Computed values

| Crystal | Space group | System | Theory | Remark | Result |
|---|---|---|---|---|---|
| WMoSi4 | P4/mmm | - | r2SCAN meta-GGA | - | density of states within about 0.2 eV of the Fermi energy 0.071 states/eV per atom |
| Co₃Ge₂ | P6̄m2 | (112̄0) face, d_slab = 5.8 Å | DFT (PBE) | - | density of states within about 0.2 eV of the Fermi energy 1.047 states/eV per atom; electron spin polarization in an energy window around EF -46.09 %; maximum site-projected spin moment 1.060 Bohr magnetons |
| NiPdSi₂ | P2₁ | (100) face, d_slab = 4.5 Å | DFT (PBEsol) | - | density of states within about 0.2 eV of the Fermi energy 0.413 states/eV per atom |
| Fe₃CoPdNi | Amm2 | (010) face, d_slab = 5.5 Å | AM05 | doubtful | density of states within about 0.2 eV of the Fermi energy 1.146 states/eV per atom; electron spin polarization in an energy window around EF -62.48 % |
| ZrSi2 | Cmcm | (001) surface, 9.2 Å film | DFT-LDA | - | density of states within about 0.2 eV of the Fermi energy 0.384 states/eV per atom |
| Ir3Pt | P63/mmc | (0001) surface, 9.0 Å film | DFT-LDA | doubtful | density of states within about 0.2 eV of the Fermi energy 1.632 states/eV per atom |
| TiMoP₂ | Imm2 | (010) face, d_slab = 5.0 Å | DFT (PBE) | - | density of states within about 0.2 eV of the Fermi energy 0.754 states/eV per atom |
| LaIrNiAs2 | P4/nmm | (100) surface, 4.4 Å film | DFT (PBE) | - | density of states within about 0.2 eV of the Fermi energy 0.579 states/eV per atom |
| HfSi₂ | - | (001) surface slab, slab thickness of about 9 Å | DFT (PBEsol) | - | density of states within about 0.2 eV of the Fermi energy 0.343 states/eV per atom |
| TiMo | - | (010) surface slab, film thickness ~9 Å, {110}-oriented with respect to the parent cubic axes, Cu in place of the outermost Ti | DFT (PBEsol) | - | density of states within about 0.2 eV of the Fermi energy 1.075 states/eV per atom |
| Zr2NbN3 | P-3m1 | (10-10) surface, 11.1 Å film | DFT (PBE) | - | density of states within about 0.2 eV of the Fermi energy 0.465 states/eV per atom |
| monoclinic CuF₂ | - | (010) face, d_slab = 11.6 Å | r²SCAN+D3(BJ) | - | density of states within about 0.2 eV of the Fermi energy 0.682 states/eV per atom |
| PtCu₂Al₂ | C2/m | (001) face, d_slab = 8.9 Å | r2SCAN meta-GGA | - | density of states within about 0.2 eV of the Fermi energy 0.290 states/eV per atom |
| TaSnSe4 | P2/m | - | optB86b-vdW | - | density of states within about 0.2 eV of the Fermi energy 0.426 states/eV per atom |
| TiW₃Al₂C₂ | P3m1 | - | DFT (PBE) | - | density of states within about 0.2 eV of the Fermi energy 0.402 states/eV per atom |
| CoPdSi₂ | P2₁ | (100) face, d_slab = 13.9 Å | r2SCAN meta-GGA | - | density of states within about 0.2 eV of the Fermi energy 0.465 states/eV per atom |
| Ru₂Cu₃Al₅ | C2/m | (100) face, d_slab = 6.1 Å | r2SCAN meta-GGA | - | density of states within about 0.2 eV of the Fermi energy 0.449 states/eV per atom |
| VNbO₄ | P4̄2₁m | (100) face, d_slab = 7.1 Å | DFT (PBE) | - | density of states within about 0.2 eV of the Fermi energy 0.425 states/eV per atom; electron spin polarization in an energy window around EF 84.96 %; maximum site-projected spin moment 1.866 Bohr magnetons |
| PtNi₃ | - | (111) surface slab, slab thickness of about 8 Å | DFT (PBE) | - | density of states within about 0.2 eV of the Fermi energy 1.701 states/eV per atom; electron spin polarization in an energy window around EF -74.96 %; maximum site-projected spin moment 0.763 Bohr magnetons |
| PdSe₂ | Pa3̄ | (100) face, d_slab = 6.2 Å | DFT-LDA | - | density of states within about 0.2 eV of the Fermi energy 0.271 states/eV per atom |
| Pt₂Si | P6̄2m | (101̄0) face, d_slab = 11.2 Å | r2SCAN meta-GGA | - | density of states within about 0.2 eV of the Fermi energy 0.254 states/eV per atom |
| Cs2Rb | Fmmm | (010) surface, 11.3 Å film | DFT (PBEsol) | doubtful | density of states within about 0.2 eV of the Fermi energy 1.106 states/eV per atom |
| TiSnSe₄ | C2/m | isolated sheet, layer count 1 | PBE+D3(BJ) | - | density of states within about 0.2 eV of the Fermi energy 0.209 states/eV per atom |
| SbNbSe₄ | P2/m | - | PBE+D3(BJ) | - | density of states within about 0.2 eV of the Fermi energy 0.218 states/eV per atom |